Simulation summary

crystal & symmetry & method & G-modulus [GPa] & elastic modulus [GPa] \\
\hline
GdH9C6O9 & P21 & r²SCAN & 14 & 33 \\
Zr₈O₃N₉ & R3̄ & r²SCAN & 92 & 241 \\
Ba₇SiO₄(BO₃)₃Br & P6₃mc & r2SCAN+rVV10 & 34 & 88 \\
Na2Zn2TeO6 & C2221 & r²SCAN & 41 & 106 \\
ThCd₂SiP₄ & I4̄2m & r²SCAN & 30 & 80 \\
Ru2TiAl & P4/mmm & r²SCAN & 103 & 269 \\
Na₄Ca₂GeSe₂ & P3̄m1 & r²SCAN & 19 & 48 \\
SrLa5ZnW2O13Cl5 & P-1 & r2SCAN+rVV10 & 49 & 125 \\
Zr₃SnO₇ & Pmmn & r²SCAN & 59 & 145 \\
BaLa₂MnO₅ & I4/mcm & r2SCAN+U & 52 & 135 \\
TaWB & P3m1 & r²SCAN & 105 & 277 \\
Sr7Zn5Si5 & P-6m2 & r2SCAN+rVV10 & 26 & 65 \\
Zn2BeTe3 & Cc & r2SCAN+rVV10 & 30 & 76 \\
Zr₁₄O₃N₁₃ & Pm & GGA-PBEsol & 130 & 326 \\
K₃PtO₄ & I4/mmm & r²SCAN & 21 & 54 \\
Na₂TiN₂ & C2/c & r²SCAN & 36 & 93 \\